Computed values

[r2SCAN+rVV10] homoepitaxial Mo adatom at a close-packed step of Mo(110), Ru solute atoms sitting in every other site of the step edge (remark: this method missed its lab check on barriers; the slab's magnetism may be an artefact; the added element's arrangement is assumed): energy barrier for adatom hops across the upper terrace = 0.714 eV, diffusion barrier for hopping along the lower step edge = 0.696 eV, activation energy for hopping down over the step edge, starting at the upper edge = 1.078 eV, E_ES (hopping), descent saddle relative to terrace saddle = 0.873 eV, E_a for step descent by exchange (initial state at the upper step edge) = 0.524 eV, Ehrlich–Schwoebel barrier for exchange (step-descent saddle energy minus terrace saddle energy) = 0.319 eV
[r2SCAN+rVV10] isolated Mo adatom at a close-packed step edge of Ir(100) (remark: this method missed its lab check on barriers): energy barrier for adatom hops across the upper terrace = 1.359 eV, diffusion barrier for hopping along the lower step edge = 1.146 eV, activation energy for hopping down over the step edge, starting at the upper edge = 1.767 eV, E_ES (hopping), descent saddle relative to terrace saddle = 0.693 eV, E_a for step descent by exchange (initial state at the upper step edge) = 1.109 eV, Ehrlich–Schwoebel barrier for exchange (step-descent saddle energy minus terrace saddle energy) = 0.035 eV
[DFT-PBEsol] a single Cu adatom at a close-packed step, with Ge in every second site of its edge, of Cu(100) (remark: the same calculation in r2SCAN+rVV10 missed its lab check on barriers; the added element's arrangement is assumed): energy barrier for adatom hops across the upper terrace = 0.638 eV, diffusion barrier for hopping along the lower step edge = 0.381 eV, activation energy for hopping down over the step edge, starting at the upper edge = 0.782 eV, E_ES (hopping), descent saddle relative to terrace saddle = 0.226 eV, E_a for step descent by exchange (initial state at the upper step edge) = 0.328 eV, Ehrlich–Schwoebel barrier for exchange (step-descent saddle energy minus terrace saddle energy) = -0.228 eV
[DFT-PBEsol] isolated Ru adatom at the A step of stepped Ru(0001), the step having a square microfacet and In in every third edge site (remark: the same calculation in r2SCAN+rVV10 missed its lab check on barriers; the adatom is metastable, as it's lower once it enters or rearranges the surface; the added element's arrangement is assumed): energy barrier for adatom hops across the upper terrace = 0.873 eV, diffusion barrier for hopping along the lower step edge = 1.662 eV, activation energy for hopping down over the step edge, starting at the upper edge = 1.102 eV, E_ES (hopping), descent saddle relative to terrace saddle = 0.546 eV, E_a for step descent by exchange (initial state at the upper step edge) = 0.510 eV, Ehrlich–Schwoebel barrier for exchange (step-descent saddle energy minus terrace saddle energy) = -0.045 eV
[DFT-PBEsol] isolated rhodium adatom at a B step on Rh(111) (remark: the same calculation in r2SCAN+rVV10 missed its lab check on barriers): energy barrier for adatom hops across the upper terrace = 0.198 eV, diffusion barrier for hopping along the lower step edge = 0.649 eV, activation energy for hopping down over the step edge, starting at the upper edge = 0.594 eV, E_ES (hopping), descent saddle relative to terrace saddle = 0.411 eV, E_a for step descent by exchange (initial state at the upper step edge) = 0.299 eV, Ehrlich–Schwoebel barrier for exchange (step-descent saddle energy minus terrace saddle energy) = 0.116 eV